Computed values

* Ag3CaMg2 (P4/mmm): r2SCAN meta-GGA formation enthalpy -0.2 eV/atom
* CScSi2Y3 (Immm): r2SCAN meta-GGA density of electronic states at ε_F 0.070 per eV per atom
* AlAuCu2Zn (P21/m): r2SCAN meta-GGA absorption cross section per unit volume of a small sphere in water from 400 to 700 nm 25 μm²/μm³, absorption cross section per unit volume of a small sphere in water from 700 to 1350 nm 2.3 μm²/μm³
* Ba2RhIrGa6 (C2/m): r2SCAN meta-GGA volume per atom 22 Å³/atom
* AgLaRaTe3 (Cmcm): r²SCAN+rVV10 magnitude of C_Q(La) 11.0 MHz, highest nuclear quadrupole resonance frequency of lanthanum 2.28 MHz
* Au3Ba2PtSn4 (P-4m2): r2SCAN meta-GGA lightness (L*) 79, a* 1, CIE b* 9, metric chroma C*_ab 9
* gadolinium nickelate (GdNiO3) (R-3c): r²SCAN+U Gd 5d projected DOS at the Fermi level (states/eV per Gd atom) 0.011, Gd 4f projected DOS at the Fermi level (states/eV per Gd atom) 0.003, Ni 3d projected DOS at the Fermi level (states/eV per Ni atom) 0.17, O 2p projected DOS at the Fermi level (states/eV per O atom) 0.12
* In8PtSc2 (P4/mmm): r2SCAN meta-GGA 3d orbital population per Sc atom (occupied states) 2.0, mean energy of the filled scandium 3d states measured from the Fermi level -1.87 eV, 5d orbital population per Pt atom (occupied states) 9.0, mean energy of the filled platinum 5d states measured from the Fermi level -4.03 eV, 5s orbital population per In atom (occupied states) 1.1, mean energy of the filled indium 5s states measured from the Fermi level -5.94 eV
* Ni2P2Zn (C2/m): r2SCAN meta-GGA Ni 3d projected DOS at the Fermi level (states/eV per Ni atom) 0.52, Zn 3d projected DOS at the Fermi level (states/eV per Zn atom) 0.008, P 3p projected DOS at the Fermi level (states/eV per P atom) 0.33
* Ag2Ni2PtO6 (C2/m): r²SCAN+U D(E_F) with spin-orbit interaction 0.33 per eV per atom
* Au3Mg (I4/mmm): r2SCAN meta-GGA Au 5d projected DOS at the Fermi level (states/eV per Au atom) 0.064
* TiMnFe2 (P4/mmm): r2SCAN meta-GGA Ti 3d projected DOS at the Fermi level (states/eV per Ti atom) 0.46, Mn 3d projected DOS at the Fermi level (states/eV per Mn atom) 0.69, Fe 3d projected DOS at the Fermi level (states/eV per Fe atom) 1.05